compound, space group, method, result
rhombohedral Ag2BiI6Tl, "R3, No. 146", r2SCAN+rVV10, calculated Eg^dir 1.82 eV; calculated band gap with SOC 1.09 eV
monoclinic BCrNa3O7P, "P21/m, No. 11", r2SCAN+U, calculated Eg^dir 3.58 eV
trigonal Fe3B7O13I boracite, -, r2SCAN+U, calculated Eg^dir 3.41 eV; calculated band gap with SOC 3.39 eV
triclinic Mo4O24P7, "P-1, No. 2", HSE06, calculated Eg^dir 1.19 eV
tetragonal BiInNb2Rh2, "I-42d, No. 122", HSE06, calculated Eg^dir 0.96 eV; calculated band gap with SOC 0.88 eV; calculated min. direct gap (incl. SOC) 0.88 eV
trigonal FrNaRbSb, "P-3m1, No. 164", r2SCAN+rVV10, calculated Eg^dir 0.60 eV; calculated band gap with SOC 0.45 eV; calculated min. direct gap (incl. SOC) 0.45 eV
rhombohedral I6Li2PuRb, "R3, No. 146", HSE06, calculated Eg^dir 2.80 eV
Ba3ScB9O18, P63/m, HSE06, calculated Eg^dir 7.49 eV; calculated band gap with SOC 7.31 eV